Simulation summary

formula, theory, remark, nearest-neighbour distance to Si at the saddle point for the most facile hop [angstrom], "Δz from the clean surface's topmost atom, at the saddle point of the hop with the lowest activation energy [angstrom]", absolute Hirshfeld spin moment of the adatom at the saddle point of the easiest hop [μ_B]
a single W adatom on Al(111) with Si in a quarter of its top layer, r2SCAN+rVV10, the added element's arrangement is assumed, 2.32, 1.71, 0.68